Computed values

hexagonal NiMnGe, biaxial ε∥ = -2%, (0001) plane
functional: GGA-PBE
magnetic moment: 0.9 μB per atom

AlIn3As4 [P-43m], on the lattice of AlGa3As4
functional: GGA-PBEsol
remark: without LO-TO splitting
highest zone-center phonon: 412 cm⁻¹

Bi2NbTa [#44]
functional: GGA-PBEsol
remark: without LO-TO splitting
highest zone-center phonon: 215 cm⁻¹

Cs2FeCdC6N6 [Fm-3m]
functional: LDA
volume: 18 Å³ per atom